DFT results

| crystal | symmetry | method | result |
|---|---|---|---|
| Cs6H2BrF3 | No. 12 | r2SCAN+rVV10 | electrons per atom (filled shells, F 2p) 5.9; band centre from the valence band top (filled shells, F 2p) -3.04 eV |
| Ti4TaPt5 | No. 123 | r²SCAN | electrons per atom (filled shells, Ti 3d) 2.9; band centre from the Fermi level (filled shells, Ti 3d) -2.15 eV; electrons per atom (filled shells, Ta 5d) 4.0; band centre from the Fermi level (filled shells, Ta 5d) -2.80 eV; electrons per atom (filled shells, Pt 5d) 8.9; band centre from the Fermi level (filled shells, Pt 5d) -4.24 eV |
| CaCoGa3 | No. 107 | r²SCAN | electrons per atom (filled shells, Co 3d) 8.0; band centre from the Fermi level (filled shells, Co 3d) -1.45 eV; electrons per atom (filled shells, Ga 4s) 1.2; band centre from the Fermi level (filled shells, Ga 4s) -6.19 eV; electrons per atom (filled shells, Ga 4p) 2.3; band centre from the Fermi level (filled shells, Ga 4p) -3.02 eV |
| CdIn2NpCl8 | No. 10 | r2SCAN+U | electrons per atom (filled shells, Np 5f) 3.8; band centre from the valence band top (filled shells, Np 5f) -1.97 eV; electrons per atom (filled shells, Cl 3p) 5.4; band centre from the valence band top (filled shells, Cl 3p) -2.74 eV |
| RbCaFe4As4 | No. 123 | r²SCAN | electrons per atom (filled shells, As 4p) 4.2; band centre from the Fermi level (filled shells, As 4p) -3.12 eV |
| Y2CuGa | No. 225 | r²SCAN | electrons per atom (filled shells, Y 4d) 2.1; band centre from the Fermi level (filled shells, Y 4d) -2.13 eV; electrons per atom (filled shells, Cu 3d) 9.7; band centre from the Fermi level (filled shells, Cu 3d) -3.05 eV; electrons per atom (filled shells, Ga 4s) 1.2; band centre from the Fermi level (filled shells, Ga 4s) -6.43 eV |
| Ba4ScIr3O12 | R-3m | r²SCAN | electrons per atom (filled shells, O 2p) 5.0; band centre from the Fermi level (filled shells, O 2p) -3.82 eV |
| Pb(PF6)Br | P1 | r²SCAN | electrons per atom (filled shells, Br 4p) 5.4; band centre from the valence band top (filled shells, Br 4p) -0.86 eV; electrons per atom (filled shells, F 2p) 5.5; band centre from the valence band top (filled shells, F 2p) -4.27 eV |
| KSn2Cl5 | No. 140 | r2SCAN+rVV10 | electrons per atom (filled shells, K 3p) 6.0; band centre from the valence band top (filled shells, K 3p) -12.20 eV; electrons per atom (filled shells, Sn 5s) 1.9; band centre from the valence band top (filled shells, Sn 5s) -4.31 eV; electrons per atom (filled shells, Sn 5p) 1.4; electrons per atom (filled shells, Cl 3p) 5.5 |
| Pd5S2 | C2/c | r²SCAN | electrons per atom (filled shells, Pd 4d) 9.2; band centre from the Fermi level (filled shells, Pd 4d) -2.70 eV; electrons per atom (filled shells, S 3p) 4.3; band centre from the Fermi level (filled shells, S 3p) -5.63 eV |
| KCeCoSe3 | No. 63 | r2SCAN+rVV10 | electrons per atom (filled shells, K 3p) 6.0; band centre from the Fermi level (filled shells, K 3p) -14.14 eV; electrons per atom (filled shells, Ce 5d) 2.0; electrons per atom (filled shells, Ce 4f) 1.2; band centre from the Fermi level (filled shells, Ce 4f) -0.55 eV; electrons per atom (filled shells, Co 3d) 7.5 |
| BaRuIn4 | Pmma | r²SCAN | electrons per atom (filled shells, In 5p) 2.1; band centre from the Fermi level (filled shells, In 5p) -2.66 eV |
| VW6Cr | No. 65 | r²SCAN | electrons per atom (filled shells, V 3d) 3.9; band centre from the Fermi level (filled shells, V 3d) -1.95 eV; electrons per atom (filled shells, W 5d) 4.9; band centre from the Fermi level (filled shells, W 5d) -3.00 eV; electrons per atom (filled shells, Cr 3d) 5.1; band centre from the Fermi level (filled shells, Cr 3d) -2.11 eV |
| Pd12Sn3As | No. 123 | r²SCAN | electrons per atom (filled shells, Pd 4d) 9.3; band centre from the Fermi level (filled shells, Pd 4d) -3.01 eV; electrons per atom (filled shells, Sn 5s) 1.4; band centre from the Fermi level (filled shells, Sn 5s) -7.86 eV; electrons per atom (filled shells, Sn 5p) 2.4; band centre from the Fermi level (filled shells, Sn 5p) -4.53 eV |
| FeRu3Ir4 | No. 12 | r²SCAN | electrons per atom (filled shells, Fe 3d) 6.5; band centre from the Fermi level (filled shells, Fe 3d) -3.35 eV; electrons per atom (filled shells, Ru 4d) 7.2; band centre from the Fermi level (filled shells, Ru 4d) -3.12 eV; electrons per atom (filled shells, Ir 5d) 7.8; band centre from the Fermi level (filled shells, Ir 5d) -3.86 eV |
| Na2LaTcN4 | No. 31 | r²SCAN | electrons per atom (filled shells, La 5d) 1.4; band centre from the valence band top (filled shells, La 5d) -2.19 eV; electrons per atom (filled shells, La 4f) 0.2; band centre from the valence band top (filled shells, La 4f) -1.29 eV; electrons per atom (filled shells, Tc 4d) 4.5; band centre from the valence band top (filled shells, Tc 4d) -4.04 eV |
| Y5Ru2Te2 | No. 64 | r2SCAN+rVV10 | electrons per atom (filled shells, Te 5p) 4.6; band centre from the Fermi level (filled shells, Te 5p) -4.06 eV |
| Sr2AuAs | No. 38 | r2SCAN+rVV10 | electrons per atom (filled shells, Au 5d) 9.8; band centre from the Fermi level (filled shells, Au 5d) -4.20 eV; electrons per atom (filled shells, As 4s) 1.8; band centre from the Fermi level (filled shells, As 4s) -9.77 eV; electrons per atom (filled shells, As 4p) 4.8; band centre from the Fermi level (filled shells, As 4p) -1.39 eV |
| ZrZn5 | No. 191 | r²SCAN | electrons per atom (filled shells, Zr 4d) 3.7; band centre from the Fermi level (filled shells, Zr 4d) -1.78 eV; electrons per atom (filled shells, Zn 3d) 10; band centre from the Fermi level (filled shells, Zn 3d) -7.85 eV |
| Hf6NbBi2 | P-62m | r²SCAN | electrons per atom (filled shells, Bi 6p) 3.6; band centre from the Fermi level (filled shells, Bi 6p) -3.81 eV |
| Li2RhIn | No. 216 | r²SCAN | electrons per atom (filled shells, Rh 4d) 8.7; band centre from the Fermi level (filled shells, Rh 4d) -1.88 eV; electrons per atom (filled shells, In 5s) 1.3; band centre from the Fermi level (filled shells, In 5s) -5.93 eV; electrons per atom (filled shells, In 5p) 2.4; band centre from the Fermi level (filled shells, In 5p) -2.43 eV |
| C14H18Cl2N2O2Pd | P21/c | r2SCAN+rVV10 | electrons per atom (filled shells, N 2p) 3.9; band centre from the valence band top (filled shells, N 2p) -6.76 eV; electrons per atom (filled shells, H 1s) 0.6; band centre from the valence band top (filled shells, H 1s) -6.25 eV; electrons per atom (filled shells, Pd 4d) 8.8; band centre from the valence band top (filled shells, Pd 4d) -1.55 eV |
| Pd6Cu5Ge | No. 71 | r²SCAN | electrons per atom (filled shells, Ge 4p) 2.7; band centre from the Fermi level (filled shells, Ge 4p) -4.75 eV |
| LaAlO3 | No. 2 | r²SCAN | electrons per atom (filled shells, La 5d) 1.1; band centre from the valence band top (filled shells, La 5d) -1.90 eV; electrons per atom (filled shells, La 4f) 0.2; band centre from the valence band top (filled shells, La 4f) -1.01 eV; electrons per atom (filled shells, Al 3p) 0.7; band centre from the valence band top (filled shells, Al 3p) -2.50 eV |
| Ta6W5Al | No. 71 | r²SCAN | electrons per atom (filled shells, Ta 5d) 4.0; band centre from the Fermi level (filled shells, Ta 5d) -2.22 eV; electrons per atom (filled shells, W 5d) 5.0; band centre from the Fermi level (filled shells, W 5d) -2.07 eV; electrons per atom (filled shells, Al 3p) 2.4; band centre from the Fermi level (filled shells, Al 3p) -3.11 eV |
| Ca2AgBiS4 | No. 42 | r²SCAN | electrons per atom (filled shells, Ag 4d) 9.9; band centre from the valence band top (filled shells, Ag 4d) -3.18 eV; electrons per atom (filled shells, Bi 6s) 1.9; band centre from the valence band top (filled shells, Bi 6s) -10.69 eV; electrons per atom (filled shells, Bi 6p) 2.2; electrons per atom (filled shells, S 3p) 5.1 |
| CaCuGa2 | Cmcm | r²SCAN | electrons per atom (filled shells, Cu 3d) 9.7; band centre from the Fermi level (filled shells, Cu 3d) -3.59 eV; electrons per atom (filled shells, Ga 4s) 1.3; band centre from the Fermi level (filled shells, Ga 4s) -6.27 eV; electrons per atom (filled shells, Ga 4p) 2.6; band centre from the Fermi level (filled shells, Ga 4p) -2.81 eV |
| barium fluorapatite (Ba5(PO4)3F) | - | r²SCAN | electrons per atom (filled shells, F 2p) 5.8; band centre from the valence band top (filled shells, F 2p) -2.51 eV |
| La2MgPd3Zn4 | P-4m2 | r²SCAN | electrons per atom (filled shells, Zn 3d) 10; band centre from the Fermi level (filled shells, Zn 3d) -7.39 eV |
| Ba3Cr(BO3)3 | No. 148 | r2SCAN+U | electrons per atom (filled shells, Ba 5p) 5.9; band centre from the valence band top (filled shells, Ba 5p) -11.06 eV; electrons per atom (filled shells, Cr 3d) 4.1; band centre from the valence band top (filled shells, Cr 3d) -2.02 eV; electrons per atom (filled shells, B 2p) 1.1; band centre from the valence band top (filled shells, B 2p) -4.71 eV |
| AmSiF7 | No. 4 | r²SCAN | electrons per atom (filled shells, F 2p) 5.6; band centre from the valence band top (filled shells, F 2p) -5.01 eV |
| NaPb2PuBr8 | No. 2 | r2SCAN+U | electrons per atom (filled shells, Pb 6s) 2.0; band centre from the valence band top (filled shells, Pb 6s) -6.70 eV; electrons per atom (filled shells, Pb 6p) 1.3; electrons per atom (filled shells, Pu 6d) 1.8; electrons per atom (filled shells, Pu 5f) 5.2; band centre from the valence band top (filled shells, Pu 5f) -0.57 eV |